Calculated properties

At the DFT-r2SCAN level, Ir3Si in I4/mcm shows a formation energy per atom of -0.40 eV/atom. Measurements on Ir3Si (I4/mcm) find a formation enthalpy of -36.7 kcal/mol, or -0.398 eV/atom (298 K).

According to DFT-r2SCAN, Tc3Os in P6_3/mmc has a formation energy per atom of -0.07 eV/atom.

According to DFT-r2SCAN, V2Mo2C3 in C2/m has a formation energy per atom of -0.35 eV/atom.

According to r2SCAN+rVV10, AgTe5 in Cmcm has a formation energy per atom of 0.00 eV/atom.

According to DFT-r2SCAN, Al3BC in P6_3/mmc has a formation energy per atom of -0.19 eV/atom.

According to DFT-r2SCAN, AgZnAl in P3m1 has a formation energy per atom of 0.00 eV/atom.

According to r2SCAN+rVV10, Ta2NbTe6 in C2/m has a formation energy per atom of -0.47 eV/atom.

According to DFT-r2SCAN, Y2Hf2N3 in R-3m has a formation energy per atom of -1.68 eV/atom.

At the DFT-r2SCAN level, MgP4 in P21/c shows a formation energy per atom of -0.40 eV/atom.

According to DFT-HSE06, BiIrS in P2_13 has a formation energy per atom of -0.41 eV/atom.

According to DFT-r2SCAN, ZnCo2O3(O2) in C2/m (treated as non-magnetic) has a formation energy per atom of -1.15 eV/atom.

At the r2SCAN+rVV10 level, CaSb2F8 in P1 shows a formation energy per atom of -2.95 eV/atom.

At the DFT-PBEsol level, In4GeSb2Te in I-42m shows a formation energy per atom of -0.09 eV/atom.

According to PBE0, scheelite-type BaMoO4 in I4_1/a has a formation energy per atom of -2.60 eV/atom. In the lab, it shows a formation enthalpy of -373.8 kcal/mol (298 K).

At the DFT-r2SCAN level, GeSiO4 in P3_121 shows a formation energy per atom of -2.37 eV/atom.

At the DFT-r2SCAN level, MgCdZn2S4 in I-42m shows a formation energy per atom of -1.09 eV/atom.

According to DFT-r2SCAN, TbRh2Ge2 in I4/mmm has a formation energy per atom of -0.97 eV/atom.

At the DFT-r2SCAN level, TiNiB3 in Cmcm shows a formation energy per atom of -0.72 eV/atom.

At the r2SCAN+U level, FeInF6 in R-3 shows a formation energy per atom of -2.72 eV/atom.

According to DFT-r2SCAN, Mn2ZnN in P63/mmc (no spin) has a formation energy per atom of 0.11 eV/atom.

At the DFT-r2SCAN level, Ti2In in P-3m1 shows a formation energy per atom of -0.22 eV/atom.

According to DFT-r2SCAN, Li2CuAl in F-43m has a formation energy per atom of -0.17 eV/atom.

At the r2SCAN+U level, Sr3TiVO7 in I4mm shows a formation energy per atom of -3.20 eV/atom.

At the DFT-r2SCAN level, Rb2Se2O5 in P1 shows a formation energy per atom of -1.34 eV/atom.